Simulation summary

* monoclinic HfO2 in P21/c, interstitial Ag, net spin 1 μB at charge +2 and 0 μB at charge +1: HSE06 (remark: such energies were too low in their lab check) vertical emission energy if radiative (electron capture at charge +2) 2.72 eV, vertical photoionization energy (electron release from charge +1) 5.61 eV